PET-MAD-S 1.6+D3(BJ) (machine-learned potential) gives rhombohedral Ag3RbCs2As2 in R-3m, no. 166 a shear modulus (Hill average) of 5.53 GPa, a Young's modulus (Hill average) of 15.32 GPa, an elastic constant C11 of 34.12 GPa, an elastic constant C12 of 14.17 GPa, an elastic constant C13 of 15.10 GPa and an elastic constant C33 of 45.84 GPa.
LDA predicts that trigonal GaB2P2Sb(11-20) surface in P3m1, no. 156 (3.6 Å film) has an electron affinity of 4.27 eV.
r2SCAN gives monoclinic Cd3Mg2STe4(010) surface in Cm, no. 8 (9.0 Å film) an ionization energy of 5.85 eV.
mBEEF gives MnNiSe3 in R-3 (remark: not the ground state) a net magnetic moment of 0.98 μB/atom.